Simulation summary

Task: estimate the r²SCAN result for Hf2Pd3Au4 (space group C2/m).
Answer: ε2^inter(0.5 eV) 47, ε2^inter(0.75 eV) 35, ε2^inter(1 eV) 25, ε2^inter(1.25 eV) 19, ε2^inter(1.5 eV) 21 and ε2^inter(2 eV) 20

Task: estimate the r²SCAN result for Mg3RhAu2In3 (space group P-62m).
Answer: ε2^inter(0.5 eV) 91, ε2^inter(0.75 eV) 52, ε2^inter(1 eV) 39, ε2^inter(1.25 eV) 32, ε2^inter(1.5 eV) 28 and ε2^inter(2 eV) 13

Q: What does r²SCAN give for BaMgSn6 (space group P4/mmm)?
A: The ε2^inter(3 eV) is 17 and the ε2^inter(5 eV) is 5.6.

Q: What does r²SCAN give for hexagonal erbium(III) hydride?
A: The ε2^inter(3 eV) is 7.6 and the ε2^inter(5 eV) is 6.5.

Task: estimate the r²SCAN result for Ca2Sc2Si2O (space group I4/mmm).
Answer: ε2^inter(0.5 eV) 11, ε2^inter(0.75 eV) 14, ε2^inter(1 eV) 12, ε2^inter(1.25 eV) 12, ε2^inter(1.5 eV) 13 and ε2^inter(2 eV) 11

Q: What does r²SCAN give for La5Au4Ga (space group P4/mmm)?
A: The ε2^inter(0.5 eV) is 70, the ε2^inter(0.75 eV) is 45, the ε2^inter(1 eV) is 30, the ε2^inter(1.25 eV) is 26, the ε2^inter(1.5 eV) is 21 and the ε2^inter(2 eV) is 18.

Q: What does r²SCAN give for Ti5O (space group C2/c)?
A: The ε2^inter(0.5 eV) is 52, the ε2^inter(0.75 eV) is 41, the ε2^inter(1 eV) is 37, the ε2^inter(1.25 eV) is 29, the ε2^inter(1.5 eV) is 30 and the ε2^inter(2 eV) is 26.

Q: What does r²SCAN give for ScOsGe (space group P-62m)?
A: The ε2^inter(0.5 eV) is 6.5, the ε2^inter(0.75 eV) is 4.5, the ε2^inter(1 eV) is 5.5, the ε2^inter(1.25 eV) is 20, the ε2^inter(1.5 eV) is 17 and the ε2^inter(2 eV) is 24.

Task: estimate the r²SCAN result for Pd15InBi4 (space group P4/mmm).
Answer: ε2^inter(3 eV) 12 and ε2^inter(5 eV) 6.9

Q: What does r²SCAN give for MgPd2Sb2 (space group Pmmn)?
A: The ε2^inter(3 eV) is 11 and the ε2^inter(5 eV) is 7.9.

Task: estimate the r²SCAN result for Y3RuB7 (space group Cmcm).
Answer: ε2^inter(3 eV) 13 and ε2^inter(5 eV) 8.8

Task: estimate the r²SCAN+rVV10 result for Ag3Bi3InSe8 (space group R-3m).
Answer: ε2^inter(0.5 eV) 10, ε2^inter(0.75 eV) 4.9, ε2^inter(1 eV) 2.9, ε2^inter(1.25 eV) 2.3, ε2^inter(1.5 eV) 2.6 and ε2^inter(2 eV) 15

Q: What does r²SCAN give for Ni2AuSi4 (space group R-3m)?
A: The ε2^inter(3 eV) is 19 and the ε2^inter(5 eV) is 9.1.

Task: estimate the r²SCAN result for Y2PS (space group R-3m).
Answer: ε2^inter(3 eV) 4.9 and ε2^inter(5 eV) 7.1

Q: What does r²SCAN give for ThHf2N4 (space group Cmcm)?
A: The ε2^inter(0.5 eV) is 0.04, the ε2^inter(0.75 eV) is 0.15, the ε2^inter(1 eV) is 1.1, the ε2^inter(1.25 eV) is 1.7, the ε2^inter(1.5 eV) is 2.4 and the ε2^inter(2 eV) is 2.7.

Q: What does r²SCAN give for Fe2CrAl (space group Fm-3m)?
A: The ε2^inter(0.5 eV) is 67, the ε2^inter(0.75 eV) is 53, the ε2^inter(1 eV) is 34, the ε2^inter(1.25 eV) is 32, the ε2^inter(1.5 eV) is 30 and the ε2^inter(2 eV) is 26.

Q: What does r²SCAN give for BaPd2As2 (space group P4/mmm)?
A: The ε2^inter(0.5 eV) is 26, the ε2^inter(0.75 eV) is 19, the ε2^inter(1 eV) is 14, the ε2^inter(1.25 eV) is 9.9, the ε2^inter(1.5 eV) is 9.9 and the ε2^inter(2 eV) is 9.6.

Q: What does r²SCAN give for Sc3NiRh2In3 (space group P-62m)?
A: The ε2^inter(0.5 eV) is 74, the ε2^inter(0.75 eV) is 43, the ε2^inter(1 eV) is 26, the ε2^inter(1.25 eV) is 20, the ε2^inter(1.5 eV) is 21 and the ε2^inter(2 eV) is 21.

Q: What does r²SCAN give for CrCoRh2 (space group Pmmm)?
A: The ε2^inter(3 eV) is 20 and the ε2^inter(5 eV) is 6.3.

Q: What does r²SCAN give for Sc3RuAl2 (space group P4/mmm)?
A: The ε2^inter(0.5 eV) is 18, the ε2^inter(0.75 eV) is 14, the ε2^inter(1 eV) is 16, the ε2^inter(1.25 eV) is 19, the ε2^inter(1.5 eV) is 24 and the ε2^inter(2 eV) is 29.

Task: estimate the r²SCAN+rVV10 result for La4As2PS (space group P2/m).
Answer: ε2^inter(3 eV) 6.8 and ε2^inter(5 eV) 7.5

Task: estimate the r²SCAN result for Sr2Zn4Ge3Si (space group P-4m2).
Answer: ε2^inter(0.5 eV) 37, ε2^inter(0.75 eV) 19, ε2^inter(1 eV) 13, ε2^inter(1.25 eV) 7.1, ε2^inter(1.5 eV) 6.6 and ε2^inter(2 eV) 17

Q: What does r²SCAN give for Sc2MgPd (space group P4/mmm)?
A: The ε2^inter(0.5 eV) is 92, the ε2^inter(0.75 eV) is 33, the ε2^inter(1 eV) is 21, the ε2^inter(1.25 eV) is 17, the ε2^inter(1.5 eV) is 16 and the ε2^inter(2 eV) is 12.

Q: What does r²SCAN give for Ta3Ga7 (space group C2/m)?
A: The ε2^inter(3 eV) is 20 and the ε2^inter(5 eV) is 15.